Simulation summary

MgO [P3m1] | r2SCAN | average Bader charge of Mg 1.73 e | average Bader charge of O -1.73 e
Hf2Zn2Sn [Cmmm] | r2SCAN | average Bader charge of Hf 1.13 e | average Bader charge of Zn -0.70 e | average Bader charge of Sn -0.85 e
Ti2Pd2In [P42/mnm] | r2SCAN | average Bader charge of Ti 1.45 e | average Bader charge of Pd -1.39 e | average Bader charge of In -0.12 e
Pt3Cu [R-3m] | r2SCAN | average Bader charge of Pt -0.12 e | average Bader charge of Cu 0.37 e
Zn3Ga7 [C2/m] | r2SCAN | average Bader charge of Zn 0.04 e | average Bader charge of Ga -0.02 e
Ba2CuAu3Sn4 [P-4m2] | r2SCAN | average Bader charge of Ba 1.31 e | average Bader charge of Cu -0.24 e | average Bader charge of Au -1.04 e | average Bader charge of Sn 0.18 e
ZnInAlS4 [I-4] | r2SCAN | average Bader charge of Zn 0.96 e | average Bader charge of In 1.36 e | average Bader charge of Al 2.34 e | average Bader charge of S -1.16 e
CsNa2MnO4 [I-42m] | r²SCAN+U | average Bader charge of Cs 0.83 e | average Bader charge of Na 0.89 e | average Bader charge of Mn 1.96 e | average Bader charge of O -1.14 e
Tl3AgPu2O9 [P-3m1] | r²SCAN+U | average Bader charge of Tl 0.81 e | average Bader charge of Ag 0.87 e | average Bader charge of Pu 2.71 e | average Bader charge of O -0.97 e
Ag3Au7Sn2 [P2/m] | r2SCAN | average Bader charge of Ag 0.17 e | average Bader charge of Au -0.30 e | average Bader charge of Sn 0.78 e
Sc5Al2Sn [I4/mcm] | r2SCAN | average Bader charge of Sc 1.25 e | average Bader charge of Al -1.97 e | average Bader charge of Sn -2.31 e
C5H4N2O3S2 [P-1] | r²SCAN+rVV10 | average Bader charge of C 0.74 e | average Bader charge of H 0.51 e | average Bader charge of O -1.23 e | average Bader charge of N -1.33 e | average Bader charge of S 0.31 e
TiTaPt6 [P4/mmm] | r2SCAN | average Bader charge of Ti 1.65 e | average Bader charge of Ta 1.83 e | average Bader charge of Pt -0.58 e
NaNi2O4 [Pc] | r²SCAN+U | average Bader charge of Na 0.90 e | average Bader charge of Ni 1.49 e | average Bader charge of O -0.97 e
Ag2TeO3 [P21/c] | r2SCAN | average Bader charge of Ag 0.65 e | average Bader charge of Te 2.26 e | average Bader charge of O -1.19 e
Rb3Sr(BO3)2 [P-3m1] | r2SCAN | average Bader charge of Rb 0.86 e | average Bader charge of Sr 1.65 e | average Bader charge of B 2.40 e | average Bader charge of O -1.50 e